Simulation summary

Compound & System & Method & Remark & Result \\
\hline
180° domain wall parallel to (21-30) in SiC (wurtzite, P6_3mc) & IDB*, kink density 1 per 2.5 cells, wall displacement via kink migration, εxx = εyy = -2% with z along the polar axis & r²SCAN+rVV10 & not checked against measurements; small changes of the gap are unreliable & theoretical energy gap (of a single domain, on the supercell's k-mesh) 2.4 eV; theoretical energy gap (with the walls, on the supercell's k-mesh) 2.6 eV; VBM shift relative to a single domain -0.04 eV; conduction band edge relative to a single domain's 0.10 eV \\
polar orthorhombic (Pca21) Hf0.5Zr0.5O2 with Sc on 6.25% of the cation sites and compensating vacancies on 1.56% of the O sites & stress-free, one quasi-random Hf15Zr15Sc2O63 cell & r²SCAN+rVV10 & not checked against measurements & theoretical energy gap (counting any defect levels) 3.9 eV \\
w-GaN:Sc with Sc at 41.7% of cation sites & biaxially strained (-1%) (0001) film, single Ga28Sc20N48 SQS, coherent polarization reversal through the layered hexagonal phase & HSE06 on r²SCAN+rVV10 geometries & - & theoretical energy gap (at the transition state) 3.1 eV \\
6.25 cat.% Y + 6.25 cat.% Gd co-doped tetragonal Hf0.5Zr0.5O2 (P42/nmc) with compensating O vacancies on 3.12% of O sites & σ = 0, single SQS configuration, Hf14Zr14Y2Gd2O62 & r²SCAN+rVV10 & not checked against measurements; the tetragonal cell is distorted, and is tetragonal only on average; nearer to cubic than to tetragonal; 4f levels left out & theoretical energy gap (counting any defect levels) 4.5 eV \\